Computed values

Task: estimate the RPBE on r²SCAN geometries result for Pt_W in a-WN (arithmetic mean over sites) (remark: not checked against measurements; a learned potential made the glass; some hops end in hardly any well; some hops differ from the host atom's; some hops don't start from their lowest state; only 2 sites gave a value; sites were chosen for an easy hop of the host's atom).
Answer: ΔQ relative to W self-diffusion (ΔEm − Eb, vacancy mechanism, Eb > 0 for attraction) -0.16 eV